formula & case & functional & remark & E$_{seg}$ vs. substitutional solute in bulk Mo (E$_{seg}$ < 0: segregation favored) [eV] \\
\hline
Pd at the Σ13 (431)[$\bar{1}$11] STGB in bcc Mo & solute on the Mo site 1.7 Å away from the interface plane, boundary area of 1.01 nm² per solute atom & r2SCAN & this method missed its lab check & -0.59 \\
Ar at the coincidence-site interface joining Mo(110) to TiN(001) & substitution at the most open Mo site, coverage one solute per 0.84 nm², 12 and 10 surface cells matched, relative rotation 26.2°, TiN strained -1.9% and -4.1% & r2SCAN & not checked against measurements; an idealized interface, with no sites tried inside the TiN & -3.34 \\